Compound; Case; Method; Remark; Weakest principal silicon-29 hyperfine coupling [MHz]; Intermediate-magnitude principal value of the ²⁹Si hyperfine tensor [MHz]; Largest-magnitude principal component of A(²⁹Si) [MHz]
Si; interstitial hydrogen atom next to a lattice vacancy, charge 0, spin 1/2, about Cs symmetry, nucleus: Si with 3 Si at 2.34 Å, with the most spin; hybrid DFT (HSE06); the isotropic part lacks core polarization; -235; -235; -412
β-Si3N4; nitrogen vacancy defect next to a titanium atom occupying a silicon lattice site, charge 0, spin 1/2, on the N site with 3 Si at a mean 1.73 Å, about Cs symmetry, nucleus: Si with 3 N at 1.73 to 1.77 Å, 2.66 Å from the atom with the most spin; hybrid DFT (HSE06); the isotropic part lacks core polarization; -103; -105; -138
4H-SiC; carbon vacancy defect next to a fluorine atom occupying a carbon lattice site, 4H polytype, charge +2, spin 1/2, on the quasi-cubic site of C and the quasi-cubic site of C, about C1 symmetry, nucleus: Si with 3 C at 1.86 to 1.91 Å and 1 Si at 2.60 Å, 3.2 Å from the atom with the most spin; hybrid DFT (HSE06); the isotropic part lacks core polarization; -181; -183; -256